{"formula": "OH-terminated α-cristobalite SiO₂(101) bearing 4.9 single Si–OH groups per square nanometer", "case": "Hf atom (in HHfI2S; bonded to S and 2 I, and to 2 O of the surface) of the adsorbed product of the step O-HfI3* + H2S → O-HfI2(SH)* + HI (earlier: HfI4 binds at O-H and loses I as HI), coverage = 0.61/nm2", "xc": "r2SCAN+rVV10", "remark": "the product may have lower forms", "bond length Hf-S [Å]": 2.47, "shortest bond length Hf-I [Å]": 2.71, "longest bond length Hf-I [Å]": 2.75, "shortest bond length Hf-O (to the surface) [Å]": 1.92, "longest bond length Hf-O (to the surface) [Å]": 2.35, "height above the adsorbate-free surface's top heavy atom [Å]": 1.3}